First-principles data

monoclinic Fe<sub>2</sub>Ir<sub>3</sub>RhPt<sub>3</sub> (Cm, No. 8) was studied in DFT (r2SCAN) (remark: not the ground state), where its average DOS within approximately ±0.4 eV of the Fermi level equals 0.905 states/eV per atom, its spin polarization P close to the Fermi level equals -0.57 % and its largest atomic spin magnetic moment equals 3.426 μB.